First-principles data

Crystal & System & Functional & Remark & Segregation energy relative to the most stable bulk W site (negative = bound) [eV] \\
\hline
O interstitial at the asymmetric Σ27 (1 -4 1)/(-11 -4 5) grain boundary in bcc W (θ = 35.4°) & site ranked 46 of 88 by stability with a machine-learned interatomic potential (1 = most stable), 0.78 solute atoms/nm² & RPBE & not checked against measurements; it moved off that site as it relaxed & -2.06 \\